DFT results

Formula & System & Theory & Remark & Result \\
\hline
thermal ALD of NiSi on Ni/Si-terminated NiSi(111) from Ni(dmap)2, then SiH3Cl & doses: 10 Pa for 2 s then 100 Pa for 10 s, with 5 s purges, dmap: 1-dimethylamino-2-propoxide & a mean-field microkinetic model on rev-vdW-DF2 (worse than guessing on published processes) & this model missed its lab check; the precursor already loosens a ligand as it lands; the model has no sink for the precursor's carbon, so any that stays limits growth; saturation is unsure, as dense layers rebuild the surface; no growth of NiSi, with solid SiO2 favoured; that may be false, as this functional puts deposition too far uphill & net Ni growth per cycle (100 °C) 0.00 atoms/nm²; net Si growth per cycle (100 °C) 0.00 atoms/nm² \\
thermal atomic layer deposition of NiSi2 from Ni(CH2CHCH2)2, followed by SiH4 and then H2, on the Si-terminated NiSi2(111) surface & doses: 10 Pa for 2 s then 100 Pa for 10 s then 100 Pa for 10 s, with 5 s purges & a mean-field microkinetic model on optB88-vdW//rev-vdW-DF2 (worse than guessing on published processes) & this model missed its lab check; growth from the precursor alone may be false; the model has no sink for the precursor's carbon, so any that stays limits growth; saturation is unsure, as dense layers rebuild the surface; self-limited growth, off the film's composition; may be a numerical spike; growth that counts as self-limited may still rise with the dose & net Ni growth per cycle (300 °C) 8.3 atoms/nm²; net Si growth per cycle (300 °C) 1.1 atoms/nm² \\
thermal ALD of Ni2Si on Ni-terminated δ-Ni2Si(100) (axes b < a < c) from Ni(iPr-dad)2, then SiH3CH3 & doses: 10 Pa for 2 s then 100 Pa for 10 s, with 5 s purges, iPr-dad: 1,4-diisopropyl-1,4-diazabutadiene & a mean-field microkinetic model on RPBE//rev-vdW-DF2 (worse than guessing on published processes) & this model missed its lab check; growth from the precursor alone may be false; the model has no sink for the precursor's carbon, so any that stays limits growth; saturation is unsure, as dense layers rebuild the surface; no growth of Ni2Si, with solid C favoured; that may be false, as this functional puts deposition too far uphill & net Ni growth per cycle (300 °C) 0.00 atoms/nm²; net Si growth per cycle (300 °C) 0.00 atoms/nm²; net Ni growth per cycle (400 °C) 0.00 atoms/nm²; net Si growth per cycle (400 °C) 0.00 atoms/nm² \\